r2SCAN+rVV10 predicts that Ba3 S2 Se1 in Immm has a highest phonon frequency of 242 cm-1, a highest longitudinal phonon frequency at gamma of 242 cm-1, a mean phonon frequency of 121 cm-1, a Debye temperature of the mean phonon frequency of 232 K, a widest phonon gap of 0 cm-1 and a zero point energy of 22.5 meV/atom.